2H-phase MoSe2 (P63/mmc) with 4.17% Zr-for-Mo substitution (dopant concentration 6.7×10²⁰ cm⁻³), bulk layered crystal, periodic array of neutral dopants, at the undoped r2SCAN+rVV10 lattice, no spin-orbit coupling by r2SCAN on r2SCAN+rVV10 geometries (remark: the same calculation in HSE06 missed its lab check) → theoretical change in the band gap (undoped host with as many holes in jellium) 0.014 eV
diamond (Fd-3m) with Sb on 1.56% of the C sites (2.8×10²¹ cm⁻³), periodic array of neutral dopants, at the undoped r2SCAN lattice, no spin-orbit coupling by DFT-r2SCAN (remark: the same calculation in HSE06 missed its lab check) → theoretical change in the band gap (undoped host with as many electrons in jellium) -0.014 eV, optical effective mass (undoped host with as many electrons in jellium) 0.430 m_e, unscreened plasma energy (undoped host with as many electrons in jellium) 2.98 eV
beryllium-doped c-BN (F-43m) (Be on 3.12% of B sites, 2.7×10²¹ Be atoms per cm³), periodic array of neutral dopants, at the undoped r2SCAN lattice, no spin-orbit coupling by HSE06 on r2SCAN geometries (remark: this method missed its lab check) → theoretical change in the band gap (undoped host with as many holes in jellium) -0.022 eV, optical effective mass (undoped host with as many holes in jellium) 0.692 m_e, unscreened plasma energy (undoped host with as many holes in jellium) 2.30 eV
CdTe (F-43m) with N on 1.56% of the Te sites (2.3×10²⁰ cm⁻³), periodic array of neutral dopants, at the undoped r2SCAN+rVV10 lattice, no spin-orbit coupling by LAK on r2SCAN geometries (remark: the same calculation in HSE06 missed its lab check) → theoretical change in the band gap (undoped host with as many holes in jellium) 0.003 eV, rise of the absorption edge (undoped host with as many holes in jellium) 0.167 eV, optical effective mass (undoped host with as many holes in jellium) 0.605 m_e, unscreened plasma energy (undoped host with as many holes in jellium) 0.717 eV
Cl-doped γ-InSe (space group R3m), 3.12% Cl on the Se sublattice, 5.3×10²⁰ cm⁻³, bulk layered crystal, periodic array of neutral dopants, site beside 3 In (in its layer's upper half, along z), at the undoped r2SCAN+rVV10 lattice, no spin-orbit coupling by r2SCAN on r2SCAN+rVV10 geometries (remark: the same calculation in HSE06 missed its lab check) → theoretical change in the band gap (undoped host with as many electrons in jellium) -0.005 eV
F-43m AlSb containing 2.7×10²⁰ cm⁻³ of Te_Sb defects (1.56% of Sb sites), periodic array of neutral dopants, at the undoped r2SCAN+rVV10 lattice, no spin-orbit coupling by TASK on r2SCAN geometries (remark: the same calculation in HSE06 missed its lab check) → theoretical change in the band gap (undoped host with as many electrons in jellium) -0.020 eV, optical effective mass (undoped host with as many electrons in jellium) 0.379 m_e, unscreened plasma energy (undoped host with as many electrons in jellium) 0.986 eV